underdense amorphous InGaZnO4 of density 5.24 g/cm³, O atom (neighbours Ga at 1.83 Å (which has 4 O), Ga at 1.85 Å (4 O), Zn at 1.94 Å (4 O)), quenched, defect-free, sample ID 6
functional: r²SCAN
remark: not checked against measurements; a learned potential made the glass
initial-state contribution to the O 1s binding energy shift from the average over O atoms in the defect-free film: -0.07 eV

amorphous Ga-Zn oxide (Ga:Zn = 1:5), O atom (bonded to 1 Ga and 3 Zn; 2.97 Å from the defect) at an O vacancy (charge 0; the missing O was bonded to 4 Zn; nearest metals Zn at 1.5 Å, Zn at 1.7 Å, Zn at 2.0 Å, Zn at 2.1 Å and Zn at 2.8 Å)
functional: r²SCAN
remark: not checked against measurements; a learned potential made the glass; with the core hole its sign may differ
initial-state contribution to the O 1s binding energy shift from the average over O atoms in the defect-free film: 0.54 eV
initial-state O 1s core-level shift (CLS) from the same atom's binding energy in the pristine structure: 0.05 eV

amorphous In-Ga-Zn oxide (In:Ga:Zn = 1:4:1), O atom (bonded to 3 Ga; 2.73 Å from the defect) at interstitial H (charge -1; as H on metal; nearest metals Ga at 1.6 Å, Zn at 2.5 Å, Ga at 2.7 Å, In at 2.9 Å and In at 3.3 Å)
functional: r²SCAN
remark: not checked against measurements; a learned potential made the glass; usually not the lowest form at this charge; without the cell's charged background, about 0.2 eV higher per unit of positive charge; with the core hole its sign may differ
initial-state contribution to the O 1s binding energy shift from the average over O atoms in the defect-free film: -0.22 eV
initial-state O 1s core-level shift (CLS) from the same atom's binding energy in the pristine structure: -0.21 eV

amorphous 1:3:2 indium-gallium-zinc oxide, O atom (bonded to 1 In, 2 Ga and 1 Zn; 2.87 Å from the defect) at an O vacancy (charge +2; the missing O was bonded to 1 In, 1 Ga and 1 Zn; nearest metals In at 2.4 Å, Zn at 2.4 Å, Ga at 3.2 Å, Ga at 3.3 Å and In at 3.4 Å)
functional: r²SCAN
remark: not checked against measurements; a learned potential made the glass; includes a lasting rearrangement of the glass; without the cell's charged background, about 0.2 eV higher per unit of positive charge; with the core hole its sign may differ
initial-state contribution to the O 1s binding energy shift from the average over O atoms in the defect-free film: 0.03 eV
initial-state O 1s core-level shift (CLS) from the same atom's binding energy in the pristine structure: 0.07 eV

amorphous In-Ga-Zn oxide (In:Ga:Zn = 5:1:6), O atom (bonded to 3 In; 2.72 Å from the defect) at an O vacancy holding one H (charge +1; as H on metal; the missing O was bonded to 2 In and 2 Zn; nearest metals Zn at 2.2 Å, In at 2.2 Å, Zn at 2.6 Å, Zn at 2.6 Å and In at 2.7 Å)
functional: r²SCAN
remark: not checked against measurements; a learned potential made the glass; without the cell's charged background, about 0.2 eV higher per unit of positive charge; with the core hole its sign may differ
initial-state contribution to the O 1s binding energy shift from the average over O atoms in the defect-free film: -0.06 eV
initial-state O 1s core-level shift (CLS) from the same atom's binding energy in the pristine structure: -0.04 eV

amorphous In-Ga oxide (In:Ga = 1:5), O atom (bonded to 3 Ga; 2.91 Å from the defect) at an O vacancy holding two H (charge 0; as two H on metals; the missing O was bonded to 3 Ga; nearest metals Ga at 2.0 Å, Ga at 2.0 Å, Ga at 2.5 Å, Ga at 3.2 Å and Ga at 3.6 Å)
functional: r²SCAN
remark: not checked against measurements; a learned potential made the glass; with the core hole its sign may differ
initial-state contribution to the O 1s binding energy shift from the average over O atoms in the defect-free film: 0.01 eV
initial-state O 1s core-level shift (CLS) from the same atom's binding energy in the pristine structure: -0.05 eV

amorphous 3:1:1 indium-gallium-zinc oxide, O atom (bonded to 3 In and 1 Zn; 2.93 Å from the defect) at an O vacancy holding two H (charge 0; as two H on metals; the missing O was bonded to 3 In and 1 Ga; nearest metals Ga at 1.8 Å, In at 2.3 Å, In at 2.7 Å, In at 2.7 Å and In at 3.4 Å)
functional: r²SCAN
remark: not checked against measurements; a learned potential made the glass; with the core hole its sign may differ
initial-state contribution to the O 1s binding energy shift from the average over O atoms in the defect-free film: 0.04 eV
initial-state O 1s core-level shift (CLS) from the same atom's binding energy in the pristine structure: 0.02 eV

In-Zn-O in the amorphous phase (In:Zn at. ratio 1:2), O atom (bonded to 3 In and 1 Zn; to 2 In and 2 Zn without the defect; 3.70 Å from the defect) at interstitial H (charge -1; as a hydroxyl; nearest metals Zn at 2.5 Å, Zn at 2.5 Å, Zn at 2.7 Å, In at 2.9 Å and Zn at 3.1 Å)
functional: r²SCAN
remark: not checked against measurements; a learned potential made the glass; it may ionize in a larger cell; metals trap two of the electrons, and in HSE06 such forms are almost never as stable as charge +1; includes a lasting rearrangement of the glass; without the cell's charged background, about 0.2 eV higher per unit of positive charge; with the core hole its sign may differ
initial-state contribution to the O 1s binding energy shift from the average over O atoms in the defect-free film: -0.48 eV
initial-state O 1s core-level shift (CLS) from the same atom's binding energy in the pristine structure: -0.45 eV